First-principles data

We ran r²SCAN+rVV10, for one domain at 0 K on Rb2S3 (Cmc21) and found that its size of the longitudinal piezoelectric coefficient d along c is 3.4 pC/N.